According to DFT-HSE06, Zr₂VMo (Fm3̄m, #225) (remark: not the ground state; doubtful) has a lowest optical phonon at the zone centre (negative if imaginary) of 164.0 cm⁻¹.
According to DFT-r2SCAN, HfZrNi₄B₄ (Cmmm, #65) (+3.6% shear strain between [001] and [010]) has a lowest optical phonon at the zone centre (negative if imaginary) of 143.7 cm⁻¹.
According to DFT-PBEsol, RaS2 (C2/c) (+1.6% biaxial strain in the (001) plane) has a lowest optical phonon at the zone centre (negative if imaginary) of 51.78 cm⁻¹.
At the DFT-PBEsol level, K2LuTlI6 (R3) shows a lowest optical phonon at the zone centre (negative if imaginary) of 27.74 cm⁻¹, a mean electronic relative permittivity of 3.980, a long-wavelength refractive index (mean over directions) of 1.995 and a birefringence (extraordinary less ordinary index) of 0.002.